Compound	Symmetry	System	Method	Remark	Result
hcp Ru asymmetric 86° GB (8 $\bar{9}$ 1 5)/(4 $\bar{3}$ $\bar{1}$ $\bar{1}$5) with interstitial C	-	site at rank 17 of 84 in descending stability according to a machine-learned interatomic potential, solute atoms per area 0.97 nm⁻²	r2SCAN	not checked against measurements	segregation energy from its most stable site in bulk Ru (negative if bound) -1.18 eV
InGaZnO4	P2/m	Sn on In's site next to a vacancy of In, Ga and Zn ordered in rows, charge -1, spin 1/2, on the In site with 6 O at a mean 2.19 Å and the In site with 6 O at a mean 2.19 Å, about C1 symmetry, nucleus: O with 1 Zn at 2.02 Å and 2 In at 2.23 Å, with the most spin	r2SCAN on HSE06 geometries	in a test radical the isotropic part was over 25% off the all-electron value	isotropic ¹⁷O hyperfine coupling a -93.3 MHz; axial ¹⁷O hyperfine coupling b (A∥ = a + 2b) -117 MHz
Cu2Al3	P-3m1	Al vacancy, the 2d Al site	r2SCAN + defect scattering theory	not checked against measurements	residual resistivity in the dilute limit (averaged over directions) 11.9 μΩ cm per at.%; residual resistivity in the dilute limit (along a) 11.2 μΩ cm per at.%; residual resistivity in the dilute limit (along c) 13.2 μΩ cm per at.%
one Ir atom on free-standing monolayer 1T-SnS2 with one S vacancy in the upper face	-	-	RPBE on r2SCAN+rVV10 geometries	the same calculation in r2SCAN+rVV10 missed its lab check	binding energy (at its deepest site, against the free atom, positive if bound) 6.37 eV; energy relative to the free atom (at the transition state for passing through) -3.71 eV; energy relative to an adatom on the pristine sheet (at its deepest site) -1.38 eV; energy relative to an adatom on the pristine sheet (at the transition state for passing through) 1.29 eV
bare TiN(100) surface	-	O atom (in C5H2F5O2; bonded to H and C, and to Ti of the surface; donating an H bond to O) of reacted hexafluoroacetylacetone (enol) (split into C5H2F5O2 (on Ti) and F (on Ti)), areal coverage of 0.86 per square nanometer	r2SCAN+rVV10	other products may be lower	bond length O-H 1.00 Å; bond length O-C 1.38 Å; bond length O-Ti (to the surface) 2.24 Å; hydrogen-bond length from H to its acceptor (donated to O) 1.64 Å; height above the adsorbate-free surface's top heavy atom 2.1 Å
amorphous SiO$_2$ surface with an OH density of 4.1 nm⁻²	-	MoCl5 adsorbed on a full inhibitor layer of butanoic acid (bound by nPrCOOH + OH* → C4H7O2* + H2O; 3.4 per nm²), less one molecule per cell,, cell footprint 1.45 nm²	transition-state theory on r2SCAN+rVV10	not checked against measurements; one patch of a glass that a learned potential made; the slab has a lower form; with estimated vibrations	Arrhenius activation energy of molecular desorption (400 °C) 1.13 eV; log10 of the prefactor of molecular desorption in s⁻¹ (400 °C) 17.8; log10 of the rate constant of molecular desorption in s⁻¹ (250 °C) 6.9; log10 of the rate constant of molecular desorption in s⁻¹ (400 °C) 9.3; log10 of the rate constant of molecular desorption in s⁻¹ (550 °C) 10.8
gas-phase dissociation Mo(O)Me⁺ → MoO + CH3⁺	-	-	ωB97M-V//ωB97X-D3(BJ)	not checked against measurements	dissociation energy at 0 K 5.10 eV
loss of one H atom from adsorbed CH$_3$OH to the Mo(110) surface, leaving CH$_2$OH* and H*, at a bromine precoverage of 6.2 atoms per nm²	-	1.12 nm² of surface per periodic cell	RPBE//rev-vdW-DF2	not checked against measurements	reaction energy (each species adsorbed separately) 0.28 eV